Task: estimate the DD-PBE0 on HSE06 geometries result for C replacing O (C_O) in α-aluminum(III) oxide (space group R-3c) (charge -1, spin 1/2, about C2 symmetry, nucleus: Al with 1 C at 1.88 Å and 5 O at 1.88 to 2.06 Å, 1.88 Å from the atom with the most spin, mean of 2 alike) (remark: the isotropic part lacks core polarization).
Answer: a_iso(²⁷Al) -12.6 MHz and axial part b of the aluminum-27 hyperfine interaction (A∥ = A_iso + 2b) 3.68 MHz

Q: What does DD-PBE0 on HSE06 geometries give for a N-on-Al antisite (N_Al) in 2H-aluminium nitride (charge +1, spin 1/2, about Cs symmetry, nucleus: Al with 4 N at 1.85 to 1.98 Å, 2.8 Å from the atom with the most spin, mean of 2 alike) (remark: the isotropic part lacks core polarization)?
A: The a_iso(²⁷Al) is 33.5 MHz and the axial part b of the aluminum-27 hyperfine interaction (A∥ = A_iso + 2b) is 3.37 MHz.

Q: What does r2SCAN on HSE06 geometries give for Al replacing Si neighboring an O interstitial (Al_Si–O_i) in beta-trisilicon tetranitride (charge 0, spin 1/2, about C1 symmetry, nucleus: Al with 4 N at 1.80 to 1.99 Å and 1 O at 1.99 Å, part of the defect, 1.99 Å from the atom with the most spin) (remark: the isotropic part lacks core polarization)?
A: The a_iso(²⁷Al) is -16.7 MHz and the axial part b of the aluminum-27 hyperfine interaction (A∥ = A_iso + 2b) is 0.54 MHz.

Q: What does PBEsol on HSE06 geometries give for Al on Hf's site next to interstitial H in monoclinic HfO2 (space group P21/c) (charge +1, spin 1/2, about C1 symmetry, nucleus: Al with 6 O at 1.87 to 2.18 Å, part of the defect, 2.93 Å from the atom with the most spin) (remark: a lower, rearranged state exists; the isotropic part lacks core polarization)?
A: The a_iso(²⁷Al) is -0.05 MHz and the axial part b of the aluminum-27 hyperfine interaction (A∥ = A_iso + 2b) is 0.41 MHz.